| crystal | space group | case | method | remark | energy of formation [eV] |
|---|---|---|---|---|---|
| ordered In0.5Ga0.25Al0.25As | Pmm2 | Va(Al)⁰ defect, pure-element reservoirs, 32-atom supercell | PET-OMat-S (machine-learned potential) | - | 3.4 |
| ordered Ga0.5Al0.5As | Cm | Va(Ga)⁰ defect (site 2 of 3), pure-element reservoirs, 36-atom supercell | DFT-LDA | doubtful: it includes the strain energy of another functional's geometry | 3.6 |